First-principles data

r2SCAN with half a core hole predicts that an O atom (neighbours Zn at 1.92 Å (which has 4 O), Zn at 2.11 Å (5 O), In at 2.12 Å (6 O), In at 2.16 Å (6 O)) in amorphous InGaZnO4 of low density (5.24 g/cm³) (defect-free, quenched sample 2, 1 eV broadening, energy scale calibrated to ZnO's measured peak) (remark: not checked against measurements; a learned potential made the glass) has an O K-edge absorption cross section at the 1st of 2 peaks of 1.21 Mb and a σ$_{peak}$ (O K-edge, 2nd of 2 peaks) of 0.92 Mb.
r2SCAN with half a core hole predicts that an O atom (neighbours Ga at 1.84 Å (which has 4 O), Ga at 1.84 Å (4 O), In at 2.08 Å (5 O)) in amorphous In-Ga-O with In:Ga = 1:1 (non-defective cell, melt-quench realization 4, spectrum broadened by 1 eV, photon energies calibrated using the experimental ZnO peak) (remark: not checked against measurements; a learned potential made the glass) has an O K-edge absorption cross section at the 1st of 2 peaks of 1.15 Mb and a σ$_{peak}$ (O K-edge, 2nd of 2 peaks) of 0.94 Mb.
r2SCAN with a full core hole gives an O atom (neighbours Ga at 1.81 Å (which has 4 O), Zn at 2.04 Å (4 O), In at 2.13 Å (5 O)) in amorphous mixed oxide of indium, gallium and zinc in the atomic proportions 1:1:2 (non-defective cell, melt-quench realization 2, spectrum broadened by 1 eV, photon energies calibrated using the experimental ZnO peak) (remark: not checked against measurements; a learned potential made the glass) an O K-edge absorption cross section at the 1st of 3 peaks of 0.83 Mb, a σ$_{peak}$ (O K-edge, 2nd of 3 peaks) of 0.91 Mb and an O K-edge XAS peak height (absolute cross section, 3rd of 3 peaks) of 0.40 Mb.
r2SCAN with a full core hole gives an O atom (neighbours Zn at 1.93 Å (which has 4 O), In at 2.07 Å (4 O), Zn at 2.14 Å (5 O), In at 2.55 Å (5 O)) in amorphous mixed oxide of indium, gallium and zinc in the atomic proportions 2:1:2 (no defects, quench no. 1, restructured to lower energy, spectral broadening 1 eV, energy calibration based on the experimental peak position of ZnO) (remark: not checked against measurements; a learned potential made the glass) an O K-edge absorption cross section at the 1st of 3 peaks of 0.99 Mb, a σ$_{peak}$ (O K-edge, 2nd of 3 peaks) of 0.84 Mb and an O K-edge XAS peak height (absolute cross section, 3rd of 3 peaks) of 0.35 Mb.
r2SCAN with half a core hole gives an O atom (neighbours Zn at 2.01 Å (which has 4 O), In at 2.17 Å (6 O), Zn at 2.34 Å (5 O), In at 2.43 Å (6 O), In at 2.48 Å (6 O)) in amorphous In-Ga-Zn oxide (In:Ga:Zn = 5:1:3) (defect-free, quenched sample 2, rearranged to a lower form, 1 eV broadening, energy scale calibrated to ZnO's measured peak) (remark: not checked against measurements; a learned potential made the glass) an O K-edge absorption cross section at the 1st of 3 peaks of 1.12 Mb, a σ$_{peak}$ (O K-edge, 2nd of 3 peaks) of 1.15 Mb and an O K-edge XAS peak height (absolute cross section, 3rd of 3 peaks) of 0.43 Mb.
r2SCAN with half a core hole gives an O atom (neighbours Zn at 1.95 Å (which has 4 O), Zn at 1.95 Å (4 O), In at 2.12 Å (5 O), Zn at 2.14 Å (5 O)) in amorphous mixed oxide of indium, gallium and zinc in the atomic proportions 5:1:6 (non-defective cell, melt-quench realization 4, spectrum broadened by 1 eV, photon energies calibrated using the experimental ZnO peak) (remark: not checked against measurements; a learned potential made the glass) an O K-edge absorption cross section at the 1st of 2 peaks of 1.06 Mb and a σ$_{peak}$ (O K-edge, 2nd of 2 peaks) of 0.68 Mb.
r2SCAN with half a core hole predicts that an O atom (neighbours Ga at 1.83 Å (which has 4 O), Zn at 2.02 Å (4 O), In at 2.22 Å (5 O), In at 2.41 Å (6 O); 3.08 Å from the defect) at an O vacancy (charge +2; the missing O was bonded to 2 In, 1 Ga and 1 Zn; nearest metals Zn at 2.1 Å, In at 2.5 Å, In at 2.5 Å, Ga at 2.7 Å and In at 3.5 Å) in amorphous In-Ga-Zn oxide (In:Ga:Zn = 3:1:1) (1 eV broadening, energy scale calibrated to ZnO's measured peak) (remark: not checked against measurements; a learned potential made the glass; includes a lasting rearrangement of the glass) has an O K-edge absorption cross section at the 1st of 2 peaks of 1.28 Mb and a σ$_{peak}$ (O K-edge, 2nd of 2 peaks) of 0.58 Mb.
r2SCAN with half a core hole predicts that an O atom (neighbours Ga at 1.85 Å (which has 4 O), Ga at 1.86 Å (4 O), In at 2.30 Å (6 O); 2.38 Å from the defect) at an O vacancy (charge 0; the missing O was bonded to 1 In and 3 Ga; nearest metals Ga at 1.4 Å, Ga at 1.5 Å, Ga at 2.4 Å, In at 2.4 Å and Ga at 3.2 Å) in amorphous mixed oxide of indium, gallium and zinc in the atomic proportions 1:3:2 (broadening of 1 eV, energy axis shifted so the ZnO peak matches experiment) (remark: not checked against measurements; a learned potential made the glass) has an O K-edge absorption cross section at the 1st of 3 peaks of 1.26 Mb, a σ$_{peak}$ (O K-edge, 2nd of 3 peaks) of 0.96 Mb and an O K-edge XAS peak height (absolute cross section, 3rd of 3 peaks) of 0.42 Mb.
r2SCAN with a full core hole gives an O atom (neighbours Ga at 1.84 Å (which has 4 O), Zn at 1.89 Å (3 O), In at 2.06 Å (5 O); 2.56 Å from the defect) at an O vacancy (charge +2; the missing O was bonded to 1 In and 3 Zn; nearest metals Zn at 2.2 Å, In at 2.4 Å, Zn at 2.8 Å, Ga at 3.0 Å and Zn at 3.0 Å) in amorphous mixed oxide of indium, gallium and zinc in the atomic proportions 1:3:6 (broadening of 1 eV, energy axis shifted so the ZnO peak matches experiment) (remark: not checked against measurements; a learned potential made the glass) an O K-edge absorption cross section at the 1st of 3 peaks of 1.15 Mb, a σ$_{peak}$ (O K-edge, 2nd of 3 peaks) of 0.80 Mb and an O K-edge XAS peak height (absolute cross section, 3rd of 3 peaks) of 0.50 Mb.
r2SCAN with half a core hole gives an O atom (neighbours Ga at 1.87 Å (which has 5 O), Ga at 1.88 Å (5 O), In at 2.35 Å (6 O)) in amorphous In-Ga-O with In:Ga = 3:1 (non-defective cell, melt-quench realization 1, spectrum broadened by 1 eV, photon energies calibrated using the experimental ZnO peak) (remark: not checked against measurements; a learned potential made the glass) an O K-edge absorption cross section at the 1st of 4 peaks of 1.06 Mb, a σ$_{peak}$ (O K-edge, 2nd of 4 peaks) of 0.88 Mb, an O K-edge XAS peak height (absolute cross section, 3rd of 4 peaks) of 0.80 Mb and an O K-edge absorption cross section at the 4th of 4 peaks of 0.64 Mb.
LAK with a full core hole on r2SCAN geometries gives an O atom (neighbours Ga at 1.88 Å (which has 4 O), In at 2.05 Å (5 O), Zn at 2.18 Å (5 O), In at 2.22 Å (6 O)) in amorphous mixed oxide of indium, gallium and zinc in the atomic proportions 10:1:1 (non-defective cell, melt-quench realization 4, spectrum broadened by 1 eV, photon energies calibrated using the experimental ZnO peak) (remark: not checked against measurements; a learned potential made the glass) a σ$_{abs}$ at the only O K-edge peak of 0.98 Mb.
r2SCAN with a full core hole gives an O atom (neighbours Ga at 1.79 Å (which has 4 O), Zn at 1.93 Å (4 O), Zn at 1.94 Å (4 O); 3.59 Å from the defect) at an O vacancy (charge +2; the missing O was bonded to 1 In, 1 Ga and 2 Zn; nearest metals Ga at 2.0 Å, Zn at 2.1 Å, Zn at 2.6 Å, In at 2.7 Å and Zn at 3.2 Å) in amorphous mixed oxide of indium, gallium and zinc in the atomic proportions 1:1:4 (broadening of 1 eV, energy axis shifted so the ZnO peak matches experiment) (remark: not checked against measurements; a learned potential made the glass; includes a lasting rearrangement of the glass) an O K-edge absorption cross section at the 1st of 3 peaks of 0.67 Mb, a σ$_{peak}$ (O K-edge, 2nd of 3 peaks) of 1.13 Mb and an O K-edge XAS peak height (absolute cross section, 3rd of 3 peaks) of 0.43 Mb.
r2SCAN with a full core hole gives an O atom (neighbours Zn at 1.93 Å (which has 4 O), Zn at 1.94 Å (4 O), Zn at 2.01 Å (4 O), Ga at 2.02 Å (5 O)) in amorphous mixed oxide of indium, gallium and zinc in the atomic proportions 1:2:1 (non-defective cell, melt-quench realization 4, spectrum broadened by 1 eV, photon energies calibrated using the experimental ZnO peak) (remark: not checked against measurements; a learned potential made the glass) an O K-edge absorption cross section at the 1st of 3 peaks of 1.14 Mb, a σ$_{peak}$ (O K-edge, 2nd of 3 peaks) of 0.98 Mb and an O K-edge XAS peak height (absolute cross section, 3rd of 3 peaks) of 0.56 Mb.
r2SCAN with half a core hole gives an O atom (of a hydroxyl; neighbours In at 2.09 Å (which has 5 O), Zn at 2.21 Å (5 O), In at 2.24 Å (6 O); H at 1.005 Å; 1.0 Å from the defect) at interstitial H (charge +1; as a hydroxyl; nearest metals In at 2.5 Å, In at 2.7 Å, In at 2.7 Å, Zn at 2.8 Å and Zn at 2.9 Å) in amorphous In-Zn-O with In:Zn = 1:1 (broadening of 1 eV, energy axis shifted so the ZnO peak matches experiment) (remark: not checked against measurements; a learned potential made the glass; includes a lasting rearrangement of the glass) an O K-edge absorption cross section at the 1st of 2 peaks of 0.80 Mb and a σ$_{peak}$ (O K-edge, 2nd of 2 peaks) of 1.29 Mb.
r2SCAN with a full core hole gives an O atom (neighbours In at 2.05 Å (which has 4 O), In at 2.12 Å (6 O), In at 2.20 Å (5 O); 2.12 Å from the defect) at an O vacancy (charge +2; the missing O was bonded to 4 In; nearest metals In at 2.2 Å, In at 2.5 Å, In at 2.9 Å, In at 3.0 Å and In at 3.6 Å) in In$_{2}$O$_{3}$ in the amorphous phase (broadening of 1 eV, energy axis shifted so the ZnO peak matches experiment) (remark: not checked against measurements; a learned potential made the glass) an O K-edge absorption cross section at the 1st of 3 peaks of 1.09 Mb, a σ$_{peak}$ (O K-edge, 2nd of 3 peaks) of 0.69 Mb and an O K-edge XAS peak height (absolute cross section, 3rd of 3 peaks) of 0.43 Mb.
LAK with a full core hole on r2SCAN geometries gives an O atom (neighbours Zn at 2.02 Å (which has 4 O), Ga at 2.10 Å (5 O), In at 2.22 Å (6 O), In at 2.24 Å (6 O)) in amorphous In-Ga-Zn oxide (In:Ga:Zn = 3:1:2) (defect-free, quenched sample 2, 1 eV broadening, energy scale calibrated to ZnO's measured peak) (remark: not checked against measurements; a learned potential made the glass) an O K-edge absorption cross section at the 1st of 3 peaks of 1.01 Mb, a σ$_{peak}$ (O K-edge, 2nd of 3 peaks) of 0.82 Mb and an O K-edge XAS peak height (absolute cross section, 3rd of 3 peaks) of 0.67 Mb.